When AlTiTaN4 [P4122] is calculated with r²SCAN, the ΔHf is -1.42 eV atom⁻¹.